{"compound": "α-cristobalite SiO₂(101) with a single-silanol surface concentration of 4.9 × 10¹⁴ cm⁻²", "system": "reaction O-SiH2(NHtBu)* + NH3 → O-SiH(NH2)(NHtBu)* + H2 (co-reactant's ligand exchange; following O-H* + SiH2(NHtBu)2 → O-SiH2(NHtBu)* + tBuNH2; the grafted Si is bonded to one O of the surface), slab area 1.63 nm² per cell", "method": "transition-state theory on RPBE//r²SCAN+rVV10", "remark": "r2SCAN+rVV10 missed its lab check on barriers; a higher saddle may lie on the way", "log_10 r for barrier crossing from the gas phase (r in s⁻¹ per unoccupied site, p = 1 Torr, T = 100 °C)": -17.1, "log_10 r for barrier crossing from the gas phase (r in s⁻¹ per unoccupied site, p = 1 Torr, T = 200 °C)": -13.3, "log_10 r for barrier crossing from the gas phase (r in s⁻¹ per unoccupied site, p = 1 Torr, T = 300 °C)": -10.9, "log_10 r for barrier crossing from the gas phase (r in s⁻¹ per unoccupied site, p = 1 Torr, T = 400 °C)": -9.1, "log_10 k(100 °C) for barrier crossing by the adsorbed reactant (k in s⁻¹)": -10.7, "log_10 k(200 °C) for barrier crossing by the adsorbed reactant (k in s⁻¹)": -6.1}
{"compound": "β-Si3N4(0001) with 6.0 NH2 and 6.0 NH per nm²", "system": "reaction Si-N-H* + AlMe3 → Si-N-AlMe2* + CH4 (next cycle's ligand exchange; following N-H* + SiCl4 → N-SiCl3* + HCl and then N-SiCl3* + NH3 → N-SiCl2(NH2)* + HCl and then N-SiCl2(NH2)* + NH3 → N-SiCl(NH2)2* + HCl and then N-SiCl(NH2)2* + NH3 → N-Si(NH2)3* + HCl; the grafted Si is bonded to one NH of the surface), 1.50 nm² cell", "method": "transition-state theory on RPBE//r²SCAN+rVV10", "remark": "r2SCAN+rVV10 missed its lab check on barriers", "log_10 r for barrier crossing from the gas phase (r in s⁻¹ per unoccupied site, p = 1 Torr, T = 300 °C)": -5.6, "log_10 r for barrier crossing from the gas phase (r in s⁻¹ per unoccupied site, p = 1 Torr, T = 400 °C)": -4.9, "log_10 k(100 °C) for barrier crossing by the adsorbed reactant (k in s⁻¹)": -2.2, "log_10 k(200 °C) for barrier crossing by the adsorbed reactant (k in s⁻¹)": 0.8, "log_10 k(300 °C) for barrier crossing by the adsorbed reactant (k in s⁻¹)": 2.7, "log_10 k(400 °C) for barrier crossing by the adsorbed reactant (k in s⁻¹)": 4.0}